Crystal; Space group; System; Method; Remark; Result
Li4Ca(BO3)2; Pnnm, #58; N incorporated on the O sublattice (NO), 4g (0.25, 0.86, 0), in the defect's most favourable growth limit; r²SCAN with HSE06 band edges; -; "energy of formation for net charge +2 with the electron chemical potential at the VBM 1.86 eV; energy of formation for net charge +1 with the electron chemical potential at the VBM 1.35 eV; energy of formation for net charge 0 with the electron chemical potential at the VBM 2.13 eV; energy of formation for net charge -1 with the electron chemical potential at the VBM 5.35 eV"
Mg6SnO8; Fm-3m, #225; Sb incorporated on the Sn sublattice (SbSn), under the most favorable growth conditions for the defect; r²SCAN with HSE06 band edges; "further charges may be stable; The perfect crystal gains by a distortion that a defect or a carrier set off in another calculation, so it is probably unstable at 0 K, and these numbers are for the undistorted form"; "energy of formation for net charge +1 with the electron chemical potential at the VBM -3.59 eV; energy of formation for net charge -1 with the electron chemical potential at the VBM 6.94 eV"